Q: What does optB86b-vdW on r2SCAN geometries give for vacancy-assisted Cu migration in NNb (space group #187) (on the N sublattice, in a pair with one N vacancy) (remark: not checked against measurements)?
A: The solute–vacancy binding energy (positive = attractive) is 0.63 eV.

Q: What does RPBE on rescaled PBEsol geometries give for a free-standing 1.8 nm thick (110) film of Pt (space group Fm-3m) (13 atomic layers) (remark: this method missed its lab check on elements' work functions)?
A: The work function is 5.08 eV.

Q: What does HSE06 on r2SCAN geometries give for an O atom (bonded to 3 Ga; 2.45 Å from the defect) at an O vacancy (charge 0; the missing O was bonded to 3 Ga; nearest metals Ga at 1.5 Å, Ga at 1.6 Å, Ga at 2.5 Å, Ga at 3.3 Å and Ga at 3.3 Å) in amorphous form of Ga2O3 (remark: such values missed their lab check; a learned potential made the glass)?
A: The oxygen-17 quadrupolar coupling C_Q is 6.40 MHz.

Task: estimate the HSE06 on r2SCAN geometries result for an extra Mo atom in hydrogenated amorphous silicon nitride (SiN:H) with 20% H (mean over cells' lowest sites) (remark: not checked against measurements; the glass is a bond-switching model).
Answer: double donor level (+2/+1) above Ev 1.42 eV and donor level (+1/0) above Ev 2.82 eV

Task: estimate the ωB97M-V//ωB97X-D3(BJ) result for gaseous IrOBr3⁺ (cation of: tribromooxoiridium).
Answer: spin multiplicity of the lowest electronic state 2

Task: estimate the r2SCAN meta-GGA result for an O atom (bonded to 5 Zn; to 4 Zn without the defect; 2.77 Å from the defect) at interstitial H (charge -1; as H on metal; nearest metals Zn at 1.6 Å, Zn at 2.0 Å, Zn at 2.5 Å, Zn at 2.7 Å and Zn at 3.1 Å) in a-InGaZnO (In:Ga:Zn = 1:1:4) (remark: such values missed their lab check; a learned potential made the glass; usually not the lowest form at this charge).
Answer: oxygen-17 quadrupolar coupling C_Q 3.56 MHz and electric field gradient asymmetry parameter 0.18

Q: What does HSE06 ΔSCF on r2SCAN+rVV10 geometries give for a surface O atom (bonded to 3 Hf; 4.7 Å below the adsorbate-free surface's top heavy atom; one of 3 alike) beside intact adsorbed aniline on fluorinated monoclinic HfO2(-111) surface (18.3 F/nm²) (coverage = 0.76/nm2) (remark: its lab check passed, but had no case like this; the surface is metastable, as it has a lower form; a bond of the surface opens)?
A: The O 1s core ionization energy (relative to the vacuum level of the surface with no adsorbate, calibrated using one experimental peak) is 537.47 eV and the O 1s binding energy shift relative to the substrate peak is -0.47 eV.

Q: What does HSE06-D3(BJ)//r2SCAN+rVV10 give for the etch step (*Si)GeCl3 + HF(g) → *SiH + GeCl3F(g) (HF breaking the last Ge-Si back bond) on Si(111):H with one H per top Si (1.15 nm^2 surface supercell) (remark: r2SCAN+rVV10 missed its lab check on barriers)?
A: The energy barrier from the adsorbed state is 2.53 eV, the transition-state energy relative to the separated reactants is 2.31 eV and the reverse barrier from the adsorbed products is 2.02 eV.

Q: What does r2SCAN on HSE06 geometries give for a Ti dopant on a Sn site (Ti_Sn) in tetragonal rutile O2Sn (charge +1, spin 1/2, about C2v symmetry, nucleus: Sn with 6 O at 2.06 to 2.09 Å, 3.73 Å from the atom with the most spin, mean of 2 alike)?
A: The Voronoi atomic spin population ρ is -0.001 electrons.

Q: What does ωB97X-D3(BJ) give for gaseous [(ZnCl2)2]⁺ (doublet, cation of: zinc dichloride dimer)?
A: The internuclear separation R(Zn–Zn) is 2.994 Å and the shortest d(Zn–Cl) is 2.079 Å.

Q: What does ωB97M-V//ωB97X-D3(BJ) give for gaseous GaMe2(SMe) (name: (methanethiolato)dimethylgallium)?
A: The energy change of the cation on relaxation from the neutral geometry is -0.46 eV.

Task: estimate the DFT-LDA result for a 4-layer stack of MoS2 in AbA BcB AbA BcB stacking (sites lettered from the bottom, anions in capitals) (remark: not checked against measurements).
Answer: ⟨φ⟩_2 − ⟨φ⟩_1 (layer averages of the electrostatic potential at the atoms, numbered from the lowest layer) -66.2 mV, ⟨φ⟩_3 − ⟨φ⟩_2 (layer averages of the electrostatic potential at the atoms, numbered from the lowest layer) 78.8 mV and ⟨φ⟩_4 − ⟨φ⟩_3 (layer averages of the electrostatic potential at the atoms, numbered from the lowest layer) -94.7 mV

Q: What does r2SCAN molecular dynamics give for one impact of a neutral 50 eV Ar atom on pristine Si0.5Ge0.5(100) in the p(2×2) asymmetric-dimer configuration (incident at 75° from the normal, on a line that passes 1.98 Å from Ge at the top and 1.95 Å from Si 0.9 Å below the top, slab at 0 K, depths below the host's highest atom, negative above it) (remark: one trajectory, not a mean)?
A: The projectile's kinetic energy 26.3 fs into the simulation is 47.66 eV, the projectile's kinetic energy 30.6 fs into the simulation is 48.66 eV, the projectile's kinetic energy 50.2 fs into the simulation is 45.46 eV, the projectile's kinetic energy 69.2 fs into the simulation is 47.90 eV, the projectile's kinetic energy 94.7 fs into the simulation is 47.78 eV and the projectile's kinetic energy 116 fs into the simulation is 48.83 eV.

Q: What does r2SCAN meta-GGA give for Al6Re (space group #63) (remark: not checked against measurements)?
A: The fraction of the Fermi surface area on open sheets is 99 % and the relative Fermi surface area of closed hole-like pockets is 1 %.

Q: What does PW6B95-D3(BJ)//ωB97X-D3(BJ) give for SiH3CH3 + OH → SiH2CH3 + H2O (abstraction, gas phase)?
A: The 298 K reaction enthalpy is -103.0 kJ mol⁻¹.

Task: estimate the transition-state theory with Eckart tunneling on ωB97M-V//ωB97X-D3(BJ) result for the gas-phase ligand exchange Ir(acac)(CO)2 + SiH2I2 → IrI(CO)2 + SiH2IOC(CH3)(CHC(CH3)(O)) (acac: acetylacetonate) (remark: not checked against measurements).
Answer: log10 of the fraction of collisions leading to reaction at 100 °C (high-pressure limit) -15.5, log10 of the fraction of collisions leading to reaction at 200 °C (high-pressure limit) -13.5, log10 of the fraction of collisions leading to reaction at 300 °C (high-pressure limit) -12.3 and log10 of the fraction of collisions leading to reaction at 400 °C (high-pressure limit) -11.4

Task: estimate the RPBE on rescaled r2SCAN geometries result for an additional N atom in a-MoN (averaged over cells, 50% occupancy of the most stable site in equilibrium with ideal N2 gas) (remark: not checked against measurements; a most stable site has a host atom moved to another place, and a lower one may have been missed; a learned potential made the glass).
Answer: log10 of the gas pressure in bar at 25 °C 4.8, log10 of the gas pressure in bar at 100 °C 5.6 and log10 of the gas pressure in bar at 400 °C 7.1

Q: What does CCSD(T)//PBE0-D3(BJ) give for the gas-phase reaction Ru(CO)4(PH3) → Ru(CO)3(PH3) + CO?
A: The bond-breaking enthalpy at 298 K is 126.0 kJ mol⁻¹.

Q: What does LDA on PBEsol geometries give for randomly distributed Ca vacancies in CaSi2 (space group #166) (concentration 18% on the calcium sublattice, 6.1 per 100 sites overall)?
A: The DOS at EF is 0.22 states/(eV atom).

Task: estimate the r2SCAN+rVV10 result for a free-standing α-PbO2-type (Pbcn) GeO2(001) slab with 2 cation layers (clean slab, indexed to a 4.3 × 5.3 × 4.8 Å bulk cell) (remark: not checked against measurements).
Answer: parent-crystal energy referenced to the bulk P42/mnm rutile phase 99.7 meV per cation

Q: What does PBE0-D3(BJ)//ωB97X-D3(BJ) give for the gas-phase dissociative electron attachment e⁻ + TiOCl → TiO⁻ + Cl (remark: not checked against measurements)?
A: The minimum energy thermochemically required for the reaction at 0 K is 3.48 eV.

Q: What does r2SCAN-D4/SMD//B3LYP-D4 give for the aqueous oxidation of the Si-Si bond of SiH3-SiH3 (a cluster model of silicon) by H2O2 (3 additional explicit water molecules, 1 M etchant, stepwise oxidation, alternative to the lowest pathway found) (remark: this method missed its lab check)?
A: The Δ‡G at 25 °C (greatest increase from the reactants or any preceding local minimum) is 105.3 kJ mol⁻¹.

Q: What does ωB97M-V/SMD//B3LYP-D4 with no outer waters give for [Cu(C5H5N)(H2O)2]+ in aqueous media (distorted T-shaped, singlet, ligand bound by 1 ring N; ligand, in any protonation state: pyridine)?
A: The orbital energy of the HOMO is -8.855 eV, the E_LUMO (possibly a diffuse state) is 0.522 eV, the solvation energy from a continuum solvent model is -249.9 kJ mol⁻¹ and the dipole moment about the center of mass is 5.16 D.

Task: estimate the DFT-LDA result for wurtzite-type ZnO containing Y at 8.33% of cation sites and charge-balancing cation vacancies at 4.17% of cation sites (cell and ions relaxed to zero stress, single Zn42Y4O48 SQS cell) (remark: not checked against measurements).
Answer: longitudinal bulk acoustic wave velocity along the c axis, open circuit 5.96 km/s

Q: What does r2SCAN with HSE06 band edges give for a F dopant on a C site (F_C) in 4H-CSi (Wyckoff 2b site, 4-fold coordinated by Si, mean neighbour distance 1.88 Å) (remark: a charge may not be stable; the host's gap may be too narrow)?
A: The double donor level (+2/+1) above Ev is 1.32 eV, the double donor level (+2/+1) below Ec is 1.82 eV, the acceptor level (0/−1) above Ev is 3.06 eV and the acceptor level (0/−1) below Ec is 0.08 eV.

Task: estimate the harmonic transition-state theory on optB88-vdW//rev-vdW-DF2 result for the dissociation of adsorbed Cp into adsorbed cyclo[CCHCHCHCH] and an adsorbed H atom on Co(0001) (remark: the same calculation in rev-vdW-DF2 missed its lab check on barriers).
Answer: log10(kf/s⁻¹) at 200 °C 2.5, log10(kf/s⁻¹) at 300 °C 4.5, log10(kf/s⁻¹) at 400 °C 5.8 and base-10 logarithm of the per-site reverse rate constant in s⁻¹ at 300 °C and unit coverages 9.2

Task: estimate the DFT (PBEsol) result for PTi2 (space group #189) (at the r2SCAN equilibrium geometry).
Answer: specific Sharvin conductance, (0001) plane 0.347 ×10¹⁵ S/m², specific Sharvin conductance, (10-10) plane 0.359 ×10¹⁵ S/m², specific Sharvin conductance, (11-20) plane 0.358 ×10¹⁵ S/m² and specific Sharvin conductance, (10-11) plane 0.358 ×10¹⁵ S/m²

Q: What does r2SCAN meta-GGA give for Bi at the Σ3 (112)[1-10] symmetric tilt grain boundary in fcc Cu (one solute atom per 0.63 nm²) (remark: only its sign was checked against measurements)?
A: The change in ideal work of separation per segregant atom, Rice-Wang thermodynamic model, segregant remaining at its as-fractured site (negative if embrittling) is -1.49 eV and the solute-induced change in work of separation, without solute migration to a more stable surface site is -0.38 J/m^2.

Q: What does HSE06 hybrid DFT give for V_O + 2 H near the amorphous SiO2/amorphous InGaZnO4 interface, model 2 (a-InGaZnO4 side of interface 1, d = 2.3 Å) (remark: one site in one model)?
A: The net spin moment of the cell at charge +2 is 0.00 μ_B.

Q: What does LDA on r2SCAN+rVV10 geometries give for a self-standing TiO2(010) film of 3 cationic layers derived from the bulk brookite structure (clean slab, indexed to a 9.2 × 5.4 × 5.1 Å bulk cell) (remark: not checked against measurements; these methods wrongly put other TiO2 phases below rutile)?
A: The excess energy over the rutile-type (P42/mnm) bulk crystal is 533.5 meV per cation and the parent-crystal energy referenced to the bulk P42/mnm rutile phase is -31.7 meV per cation.

Q: What does r2SCAN-D4//ωB97X-D3(BJ) give for the gas-phase reaction C6H5NH2 + cyclo[OSiH2OSiH2OSiH2] → C6H5NHSiH2OSiH2OSiH2OH (second reactant: a molecular model of a siloxane ring of three Si; surface modeled: silica) (remark: not checked against measurements)?
A: The 298 K reaction enthalpy is 6.9 kJ mol⁻¹.

Q: What does r2SCAN+rVV10//rev-vdW-DF2 give for an adlayer of NO on Mo(111) (1.2 nm² cell) (remark: at best metastable in rev-vdW-DF2)?
A: The average binding energy per adsorbate at 6.7 per nm², with negative meaning bound is -3.60 eV.